Calculated properties

According to HISS, fluorine substituting for oxygen in amorphous InGaZnO4 (O site, original bond lengths 1.91 Å (Ga) and 2.14, 2.26, 2.33 Å (In)) (remark: a learned potential made the glass; not checked against measurements; one site in one model) has an O-vacancy filling reaction energy vs. ½F2 (q_empty = 0, q_filled = +1, E_F at CBM, favorable below zero) of -5.25 eV and an O-vacancy filling reaction energy vs. ½F2 (q_empty = +2, q_filled = +1, E_F at CBM, favorable below zero) of -5.61 eV.